Calculated properties

[CCSD(T)//ωB97X-D3(BJ)] gas-phase dissociative ionization e⁻ + Si(OH)2(OMe)2 → Si(OH)(OMe)2⁺ + OH + 2 e⁻ (remark: not checked against measurements): thermochemical threshold Eth(0 K) = 12.17 eV
[RPBE] Σ7 (0001) twist grain boundary in hcp Zr (remark: the same calculation in r2SCAN missed its lab check): grain boundary energy = 0.307 J/m²
[HSE06 on r2SCAN+rVV10 geometries] ZrO2, polar orthorhombic phase (Pca21), (011) layer biaxially strained by -2% (remark: not checked against measurements): computed VBM–CBM gap = 5.58 eV
[DFT-r2SCAN] interstitial O at the coincidence interface of tetragonal MoSi2(110) with TiN(001), one impurity atom per 1.06 nm², near-coincidence match of 6:12 surface cells, in-plane rotation 1.7°, misfit accommodated by straining TiN 2.7% and -3.8% (remark: this method missed its lab check; an idealized interface, with no sites tried inside the TiN): Rice-Wang change in cleavage work per impurity atom (negative when embrittling), impurity left on the MoSi2 side of the cleaved interface = -1.15 eV, solute-induced change in the work of separation per unit area, with the solute left on the MoSi2 fracture surface = -0.17 J/m²
[transition-state theory on ωB97M(2)//PBE0-D3(BJ)] the gas-phase reaction W(NMe2)5 → WH(NMe2)4 + MeN=CH2 (remark: not checked against measurements; the saddle lies below the separated products): log10 of the high-pressure-limit unimolecular rate constant k∞ in s⁻¹ at 200 °C = -0.8, log10 of the high-pressure-limit unimolecular rate constant k∞ in s⁻¹ at 300 °C = 1.7, log10 of the high-pressure-limit unimolecular rate constant k∞ in s⁻¹ at 400 °C = 3.5
[r2SCAN+rVV10 on rev-vdW-DF2 geometries] clean TiN(100) surface, ordered monolayer of the phosphonic acid C10H6F17O3P (R-PO(OH)2 → RPO3* + H2, R = 1H,1H,2H,2H-perfluorodecyl), Γ = 3.74 molecules nm⁻², 2/cell (remark: this kind of calculation missed its lab check; such changes were mostly too negative): ΔΦ = 2.95 eV
[ωB97M-V//ωB97X-D3(BJ)] gaseous B(SH)3, name: tris(sulfanyl)borane (remark: the ion is at best metastable): B 2p weight in the excess-electron MO of the relaxed anion = 41 %, S 3p weight in the excess-electron MO of the relaxed anion = 22 %, H 1s weight in the excess-electron MO of the relaxed anion = 10 %, B 2s weight in the excess-electron MO of the relaxed anion = 8 %, proportion of the added electron's orbital lying outside the occupied shells of the free atoms at the optimized anion geometry = 18 %, root-mean-square (RMS) radius of the orbital occupied by the extra electron in the geometry-optimized anion = 2.1 Å
[B2GP-PLYP-D3(BJ)//ωB97X-D3(BJ)] the gas-phase dissociative electron attachment e⁻ + Co(OH) → Co + OH⁻ (remark: not checked against measurements): thermochemical threshold Eth(0 K) = 1.41 eV
[ωB97M-V/SMD//B3LYP-D4] aqueous reaction Si(CH3)2(OCH2CH3)(CH2OC(O)(C(CH3)(=CH2))) + H2O → Si(OH)(CH3)2(CH2OC(O)(C(CH3)(=CH2))) + CH3CH2OH, 1 molar in pure water, molecules treated as undissociated, explicit solvent omitted (remark: checked against only a few measurements): ΔrG(25 °C) = -10.7 kJ mol⁻¹, change in electronic energy on reaction = 1.1 kJ mol⁻¹
[DFT-HSE06] CuAu-I ordered InGaAs2 (space group P-4m2), vacancy of As next to a vacancy of In, an ordered alloy, in its lowest form at each charge (remark: not checked against measurements): lowest principal elastic dipole moment at charge +1 and EF = Ev (positive sign: defect expands the lattice) = -3.0 eV, middle of the three eigenvalues of the elastic dipole P, charge state q = +1, Fermi level pinned at the VBM, P > 0 for expansion = -2.1 eV, highest elastic dipole principal value for the defect with charge +1, Fermi level at the top of the valence band (expansion positive) = -0.1 eV
[HSE06 ΔSCF on r2SCAN+rVV10 geometries] bare Si(100) in the p(2×2) buckled-dimer reconstruction, C atom (bonded to 3 H and C; one of 2 alike) of intact adsorbed HNEt2, θ = 0.85 nm⁻²: C 1s BE (vs. E_vac of the adsorbate-free surface, one-point calibration to experiment) = 290.65 eV
[B2GP-PLYP-D3(BJ)//ωB97X-D3(BJ)] H⁻ formation from gaseous PH2(NH2) by electron-induced ion-pair dissociation, leaving PH(NH2)⁺ (remark: not checked against measurements): thermochemical threshold Eth(0 K) = 9.93 eV
[rev-vdW-DF2] H abstraction from adsorbed cyclo[CH2CH2CH2CH2CH2CH2] giving adsorbed cyclo[CH2CH2CH2CH2CH2CH] and adsorbed H on Ru/Si-terminated CsCl-type RuSi(110) (remark: not checked against measurements): reaction energy relative to isolated adsorbed species, without coadsorbate interactions = 0.53 eV
[r2SCAN + spin-orbit coupling] CaGe (space group Cmcm), after r2SCAN structural relaxation, unit cell with c < a < b: G/A (ballistic) across (001) = 0.318 ×10¹⁵ S/m², G/A (ballistic) across (100) = 0.228 ×10¹⁵ S/m², G/A (ballistic) across (010) = 0.161 ×10¹⁵ S/m², G/A (ballistic) across (110) = 0.229 ×10¹⁵ S/m², G/A (ballistic) across (101) = 0.290 ×10¹⁵ S/m², G/A (ballistic) across (011) = 0.304 ×10¹⁵ S/m²
[RPBE//rev-vdW-DF2] SiClI_ad → SiI_ad + Cl_ad on δ-Ni2Si (100) (Ni-terminated, axes b < a < c) (remark: an adsorbate has partly split): forward activation barrier from the adsorbed reactant = 0.67 eV
[DFT-PBEsol] rutile TiO2 with 1 Ti replaced by Al and 1 by Sb in a supercell of 8 formula units, energetically most favorable arrangement found, stress-free monoclinic cell (Cm), referred to ideal rutile axes with a ≤ b (remark: not checked against measurements; functionals disagree on whether it's polar; undoped rutile TiO2 comes out much too soft; includes local shifts around the defects): site-averaged Ti polar displacement δa = 0.008 Å, b component of the average Ti polar displacement = 0.008 Å, mean Ti polar displacement ⟨uc⟩ = 0.047 Å